At the HSE06 on r2SCAN+rVV10 geometries level, a free-standing (100) film of 6 cation layers cut from monoclinic (P21/c) ZrO2 (with 2 H2O taken up on each face per 28 Å² cell) (remark: not checked against measurements; sensitive to the arrangement of H; the k-mesh can miss a band edge) shows an electron affinity from the bulk CBM, averaged over both surfaces of 2.31 eV.
At the HSE06 on r2SCAN+rVV10 geometries level, an unsupported (110) nanosheet of 9 cation layers taken from cubic rock-salt MgO (Fm-3m) (clean surface) (remark: not checked against measurements; the k-mesh can miss a band edge) shows an electron affinity from the bulk CBM, averaged over both surfaces of -0.28 eV.
According to r2SCAN+rVV10, a freestanding (001)-oriented Hf0.5Zr0.5O2 thin film 8 cation layers thick, cut from the ferroelectric orthorhombic Pca2_1 phase (polarization along c, alternating Hf and Zr planes, 1 F⁻ adsorbed on the positive surface and as many O replaced by F on the negative surface per 26 Å² cell) (remark: not checked against measurements; the k-mesh can miss a band edge) has an electron affinity χ of the positively poled surface, referenced to the bulk conduction band minimum of 2.22 eV and an electron affinity of the P− face measured from the bulk E_C of 2.99 eV.
According to one-shot HSE06 on r2SCAN+rVV10 orbitals and geometries, a free-standing HfO2 slab (parent phase: monoclinic P21/c, orientation: (111), cation layers: 5) (surface excess of 1 O per 49 Å² on each side, as peroxo species) (remark: not checked against measurements; the k-mesh can miss a band edge) has an electron affinity from the bulk CBM, averaged over both surfaces of 2.57 eV.
According to one-shot HSE06 on r2SCAN+rVV10 orbitals and geometries, a free-standing (01-12) film of 8 cation layers cut from α (corundum, R-3c) Al2O3 (indexed on a 4.8 × 4.8 × 13.0 Å cell, with 2 HF taken up on each face per 24 Å² cell) (remark: not checked against measurements; sensitive to the arrangement of H; the k-mesh can miss a band edge) has an electron affinity from the bulk CBM, averaged over both surfaces of 2.52 eV.
According to r2SCAN+rVV10, a free-standing brookite TiO2(001) slab with 4 cation layers (orientation given in the axes of a 9.2 × 5.4 × 5.1 Å cell, both faces clean) (remark: not checked against measurements; the k-mesh can miss a band edge) has an electron affinity from the bulk CBM, averaged over both surfaces of 4.71 eV.
At the r2SCAN+rVV10 level, a free-standing (110) film of 5 cation layers cut from zinc blende (F-43m) ZnO (orientation given in the axes of a 4.5 × 4.5 × 4.5 Å cell, both faces clean) (remark: not checked against measurements; the k-mesh can miss a band edge) shows an electron affinity from the bulk CBM, averaged over both surfaces of 5.20 eV.